First-principles data

a collision-limit estimate on ωB97M(2)//PBE0-D3(BJ) gives the gas-phase reaction Ti(nPr)Cl3 → TiCl3 + nPr (remark: not checked against measurements) a log10 of an upper bound on the high-pressure rate constant in s⁻¹ (200 °C) of -4.4, a log10 of an upper bound on the high-pressure rate constant in s⁻¹ (300 °C) of -0.3 and a log10 of an upper bound on the high-pressure rate constant in s⁻¹ (400 °C) of 2.7.
r2SCAN+rVV10 + harmonic transition-state theory on rescaled r2SCAN geometries and vibrations predicts that migration of the F interstitial in ruthenium monosilicide (RuSi) (Pm-3m) (HF and H2 partial pressures of 1 bar each, dilute-solution approximation, compound formation neglected) (remark: not checked against measurements) has a log10 of the permeability in atoms/(m s) (100 °C) of -61.0, a log10 of the permeability in atoms/(m s) (400 °C) of -25.8 and a log10 of the permeability in atoms/(m s) (800 °C) of -9.4.
harmonic transition-state theory on rev-vdW-DF2 gives the F-transfer step from adsorbed Mo(PF)F2 to the Mo(110) surface, Mo(PF)F2* → Mo(PF)F* + F* (remark: this method missed its lab check on barriers) a log10 of the forward rate constant in s⁻¹ (200 °C) of 10.0, a log10 of the forward rate constant in s⁻¹ (300 °C) of 10.3, a log10 of the forward rate constant in s⁻¹ (400 °C) of 10.5 and a log10 of the backward rate constant in s⁻¹ (300 °C, per site at unit coverages) of 8.3.
PBEsol ΔSCF on HSE06 geometries gives an O atom (bonded to 2 Si at 1.63 to 1.64 Å with an angle of 115°; 5.7 Å into the amorphous SiO2 from the interface at the C face (000-1) of 4H-SiC) in a stack of nitrided 4H-SiC/SiO2 stack with (0001) and (000-1) interfaces (remark: atoms' shifts narrowly missed their lab check; one small model of the interface) a core-level O 1s binding-energy shift (relative to the mean line inside the amorphous SiO2) of -0.07 eV, an initial-state part of the O 1s shift (relative to the mean line inside the amorphous SiO2) of -0.07 eV and a final-state (screening) part of the O 1s shift (relative to the mean line inside the amorphous SiO2) of 0.00 eV.
ωB97M-V/SMD//B3LYP-D4 with no outer waters gives the neutral complex [Ta(C2O4)(OH)3(H2O)] in water (distorted octahedral, singlet, ligand bound by 2 carboxyl O; ligand, in any protonation state: oxalate) a HOMO energy of -10.377 eV, a LUMO energy (may be a diffuse state) of 0.322 eV, a continuum solvation energy of -177.8 kJ/mol and a dipole moment of 14.48 D.
transition-state theory on rev-vdW-DF2//r2SCAN+rVV10 predicts that the reaction HfCp(NMe2)3 → C11H22HfN3* + H* (by C-H scission; HfCp(NMe2)3 = (cyclopentadienyl)tris(dimethylamido)hafnium) at a full inhibitor layer of iodoethane (bound by EtI → C2H5* + I*; 2.7 per nm²), less one molecule per cell, on bare Cu(111) (1.48 nm² cell, gas at 10 Pa) (remark: not checked against measurements; a product has no bond to the surface, and might desorb; with estimated vibrations) has a log10 of the reverse rate constant in s⁻¹ (250 °C) of 11.0.
rev-vdW-DF2 gives a bilayer of α-In2Se3-type Ga2S3 (fourfold side down) on α-In2Se3-type Ga2S3 (fourfold side up) sliding from AcBbA BcCaB to AcBbA CaAbC stacking (bottom-up stacking notation, uppercase anions) (remark: not checked against measurements; sensitive to the choice of valence shells) an energy of a shear domain wall (Frenkel-Kontorova model) of 0.651 eV/nm, an energy of a tensile domain wall (Frenkel-Kontorova model) of 1.196 eV/nm and a width of a tensile domain wall (Frenkel-Kontorova model) of 7.46 nm.
PBEsol ΔSCF on r2SCAN+rVV10 geometries gives a C atom (bonded to 3 H and N; the lower in binding energy of 2 such) of gaseous N,N'-dimethylacetamidine (HMe-amd) (free molecule) a core-level C 1s binding energy (from the vacuum level, calibrated to one measured line) of 290.87 eV and a core-level C 1s binding-energy shift (relative to C bonded to 4 H in gaseous CH4) of 0.03 eV.
r2SCAN+rVV10 gives orthorhombic antipolar ZrO2 (space group No. 61, Pbca) containing germanium on 6.25% of its cation sites (lattice-matched to the polar phase's (001) plane under 0% biaxial strain, own minimum-energy orientation, cation disorder from a single Zr30Ge2O64 SQS) (remark: not checked against measurements) an energy relative to the polar Pca21 film of 20.8 meV per formula unit.
CCSD(T)//ωB97X-D3(BJ) gives the gas-phase ion-pair formation e⁻ + SbH2(OMe) → SbH(OMe)⁺ + H⁻ + e⁻ (remark: not checked against measurements) a thermochemical threshold energy at 0 K of 9.68 eV.
scalar-relativistic MP2 predicts that an isolated pair of neutral Co and Tc atoms (lowest electronic state found, head-on collision, by centre-of-mass energy) (remark: not checked against measurements; less sure, as one determinant describes the pair poorly; far from CCSD(T), as second order isn't enough) has a distance of closest approach (at 1 eV) of 1.508 Å, a distance of closest approach (at 3 eV) of 1.450 Å and a distance of closest approach (at 30 eV) of 1.206 Å.
DD-PBE0 gives one added water molecule (whole or as two hydroxyls) in amorphous In-Ga-Zn oxide (In:Ga:Zn = 10:1:1) (at a site beside a void where it rests at charge 0 as two hydroxyls, with O bonded to In at 2.15 Å, In at 2.17 Å, and O bonded to In at 2.22 Å, In at 2.23 Å, In at 2.25 Å) (remark: a learned potential made the glass; not checked against measurements, and a related check on crystals missed; one site in one model) an energy as two hydroxyls less that as the whole molecule of -1.27 eV.
TASK predicts that oxygen vacancy near the a-Al2O3/a-SiO2 interface (at a depth of 1.7 Å in amorphous SiO2 from interface 1, 2-fold coordinated by Si) (remark: one site in one model; a metastable level in HSE06; the same calculation in HSE06 missed its lab check) has a transition level above valence band of amorphous Al2O3 (+1/0) of 1.77 eV.
DFT (r2SCAN) gives an O atom (bonded to 2 Ga and 2 Zn; 3.84 Å from the defect) at an O vacancy holding two H (charge +2; as one H on metal and a hydroxyl; the missing O was bonded to 3 Ga; nearest metals Ga at 1.6 Å, Ga at 2.0 Å, Ga at 2.3 Å, Zn at 3.1 Å and Ga at 3.2 Å) in non-crystalline Ga-Zn oxide of metal composition Ga:Zn = 2:1 (remark: such values missed their lab check; a learned potential made the glass) a quadrupole coupling C_Q of ¹⁷O of -2.34 MHz and a field-gradient asymmetry η of 0.83.
ωB97M-V//ωB97X-D3(BJ) gives the gas-phase dissociation TaF4(OiPr)⁺ → TaF3(OiPr)⁺ + F (remark: not checked against measurements) a dissociation energy at 0 K of 2.31 eV.
hybrid DFT (HSE06) predicts that a Si dangling bond (backed by two O and one Si) with added O near the interface of SiO2 on Si(110) (1.4 Å deep in a-SiO2, measured from interface 1) (remark: one site in one model; the passivant also bonds to other atoms) has a net spin moment (charge state -1) of 0.00 μB, a length of the O atom's shortest bond, to Si (charge state -1) of 1.596 Å and an intrinsic atomic orbital (IAO) charge of the O atom (charge state -1) of -0.92 e.